Simulation summary

PBEsol run on Ta in Im-3m, randomly placed Ir atoms on Ta sites, c = 12.0/100 per lattice site finished: typical distance from Ir to the nearest Ir = 3.08 Å, typical distance from Ir to the nearest Ta = 2.73 Å, typical distance from Ta to the nearest Ta = 2.79 Å